* RuNiAl (Cmcm, orthorhombic), (001) facet, 5.7 Å thick: GGA-PBEsol vacuum work function 4.7 eV
* Ti5WZn2 (I4/mmm, tetragonal), (100) facet, 9.0 Å thick: r²SCAN+SOC vacuum work function 4.3 eV
* WSTe, As_S center in a sheet, sublattice concentration 1/12: r²SCAN (remark: doubtful) vacuum work function 5.2 eV
* Nb2VC2 (C2/m, monoclinic), (001) facet, 5.5 Å thick: optB88-vdW vacuum work function 3.4 eV
* CoNi4Cu5 (C2/m, monoclinic), (100) facet, 12.4 Å thick: r²SCAN vacuum work function 4.4 eV
* W2IrRh, film with its surfaces parallel to the (110) planes, ca. 8 Å thick, outermost rhodium exchanged for cobalt: r²SCAN (remark: doubtful: the cell isn't fully relaxed) vacuum work function 4.6 eV
* alpha-RuI3 (R-3, rhombohedral), freestanding sheet, N = 2 layers: rVV10 vacuum work function 5.5 eV
* HfPtSi2 (Pmn21, orthorhombic), (010) facet, 17.1 Å thick: r²SCAN vacuum work function 3.8 eV
* ScRhAu2 (I-4m2, tetragonal), (100) facet, 6.1 Å thick: GGA-PBEsol vacuum work function 4.3 eV
* half-Heusler YbPdBi, (110) facet, 4.7 Å thick: v2-sregTM vacuum work function 3.7 eV
* AgCu6 (Immm, orthorhombic), (010) facet, 8.7 Å thick: vdW-DF3-opt1 vacuum work function 4.7 eV
* YB2C (Pbam), (010) surface, 10.2 Å film: GGA-PBEsol vacuum work function 3.3 eV
* AgCu2 (P-3m1), (11-20) surface, 5.4 Å film: DFT-LDA vacuum work function 4.5 eV
* V3Mo (Cmcm, orthorhombic), (010) facet, 16.8 Å thick: EV93 vacuum work function 4.2 eV
* Mg2NiAg (P4/mmm), (110) surface, 6.5 Å film: DFT-LDA vacuum work function 4.1 eV
* TaIr (Pmma), (001) surface, 14.4 Å film: HSE12s vacuum work function 4.5 eV